Simulation summary

PBEsol+DMFT run on V2O3 in C2/m finished: max. long-lived d moment (PM state) = 1.314 Bohr magnetons, highest instantaneous on-site magnetic moment of the d electrons = 1.937 Bohr magnetons, quasiparticle mass enhancement = 3.687
PBEsol+DMFT run on BaCrF₆In in P3m1, No. 156 finished: max. long-lived d moment (PM state) = 2.933 Bohr magnetons, highest instantaneous on-site magnetic moment of the d electrons = 3.017 Bohr magnetons